When SnSi₆C₇ (R3m, No. 160) (+2.4% uniaxial deformation along [0001]) is calculated with PET-MAD-S 1.6+D3(BJ) (machine-learned potential), the mean atomic volume is 11 Å³/atom.
Measurements on unstrained BaTiO3 (tetragonal, P4mm) find a smallest direct gap of 3.13 eV (single crystal, 298 K, from k^2 extrapolation, optical absorption edge). When tetragonal BaTiO3 (P4mm) (+3% biaxial strain in the (100) plane) is calculated with GW (G0W0@LDA), the calculated minimum direct band gap is 3.979 eV.
As measured, VCrO4 (Cmcm) has an ordered moment of 2.1 μB (VCrO4 type, for Cr, neutron diffraction). We ran PBEsol on VCrO₄-III (remark: not the ground state) and found that its largest local spin magnetic moment μ_spin is 2.670 μ_B.
When ordered GaP₀.₅As₀.₂₅Sb₀.₂₅ (R3m, No. 160) is calculated with GFN1-xTB (tight binding) (remark: without LO-TO splitting), the highest optical phonon frequency at Γ is 330 cm-1.
We ran PBE+D3(BJ) on NbS₂ (P-3m1, No. 164) and found that its electronic DOS in a window of about ±0.2 eV centered on the Fermi energy is 0.540 states/eV per atom and its average band velocity magnitude at EF is 4.851 10⁵ m/s.
We ran PBEsol on a sheet of GaTe and found that its lattice parameter a is 4.052 Å, its mean nearest-neighbor separation is 2.551 Å, its thickness d from the bottommost to the topmost atom is 4.988 Å, its d_min(Ga–first shell) is 2.437 Å and its longest Ga bond length in the first coordination shell is 2.664 Å.
We ran r2SCAN on WTiO₅ (Pm, No. 6) (+1% (001) biaxial strain) and found that its hole effective mass mh* harmonically averaged over directions is 2.008 m₀, its strain energy is 3.295 meV atom⁻¹ and its mean biaxial stress (tension positive) is 4.776 GPa.
When ScMg₄RbAs₄ (P2/m, No. 10) ((001) plane strained biaxially by +3%, remaining dimensions unchanged) is calculated with PBE, the hole effective mass mh* harmonically averaged over directions is 0.223 m₀.
We ran revTPSS on PdCoPAs (Pmm2, No. 25) (remark: doubtful: it includes the strain energy of another functional's geometry) and found that its E_f is -0.3 eV atom⁻¹.
When ZrSiN2O (Cc) is calculated with PBEsol, the hole effective mass mh* harmonically averaged over directions is 1.827 m₀.
We ran LDA on NaBiPI (R3m) (on the lattice of AgBiPI) and found that its lowest ω_opt(Γ) (< 0 if imaginary) is 77.45 cm-1.
When ordered NbSe₁.₅Te₀.₅ (P3m1, No. 156) (+2% (0001) biaxial strain) is calculated with LDA, the calculated bandgap is 0.0 eV.